| crystal | symmetry | system | theory | remark | result |
|---|---|---|---|---|---|
| a-In-Zn-O (cation ratio In:Zn = 5:1) | - | O atom (bonded to 3 In at 2.09 to 2.21 Å), melt-quench model no. 7, without defects | HSE06 on r2SCAN geometries | such values missed their lab check; a learned potential made the glass | C_Q (e²qQ/h) of ¹⁷O -2.24 MHz |
| (100)-oriented Si0.5Ge0.5 with a 2×1 surface whose dimer atoms each carry one H | - | etch step (*Ge)2(*SiH)Ge• + F2(g) → (*Ge)2(*SiH)GeF + F(g) (the dangling bond taking F from F2), computational cell spanning 1.22 nm² in the surface plane | HSE06-D3(BJ)//r2SCAN+rVV10 | its k-points omit Γ, so the gap may be too wide; one random arrangement of the alloy | calculated E_g of the thin slab before reaction, surface states included 1.24 eV; HOMO level of the slab before the etch step (E_vac = 0) -5.15 eV; slab conduction band minimum (CBM) including surface states, relative to vacuum, before reaction -3.92 eV |
| gaseous Li(OAc) | - | name: (acetato)lithium | binary-encounter-Bethe (BEB) theory on Hartree-Fock orbitals with an ωB97M-V threshold | not checked against measurements | total electron ionization cross section at 12 eV 0.218 Å² |
| monoclinic hafnia | No. 14 | pair made of hafnium-site yttrium and hafnium-site zirconium (Y_Hf–Zr_Hf), charge +1, spin 1, about C1 symmetry, nucleus: O with 2 Hf at 2.10 to 2.12 Å, 1 Y at 2.25 Å and 1 O at 2.27 Å, 2.65 Å from the atom with the most spin | r2SCAN on HSE06 geometries | in a test radical the isotropic part was over 25% off the all-electron value | isotropic hyperfine interaction with the oxygen-17 nucleus -40.7 MHz; ¹⁷O anisotropic HFCC A_aniso (A∥ = A_iso + 2A_aniso) -35.9 MHz |